Computed values

crystal  system  theory  remark  reaction energy to the adsorbed products, relative to the separated reactants [eV]
Ru(0001) (clean surface)  reaction Ru(tmm)(CO)3 → Ru(tmm)(CO)2* + CO* (Ru(tmm)(CO)3 = tricarbonyl(trimethylenemethane)ruthenium) at a full inhibitor layer of methanethiol (bound by MeSH → CH3S* + ½ H2; 6.3 per nm²), in-plane cell area 1.57 nm²  r²SCAN+rVV10  not checked against measurements; a spectator ligand has slipped on or left its metal; the inhibitors move aside, over an unknown barrier  -0.13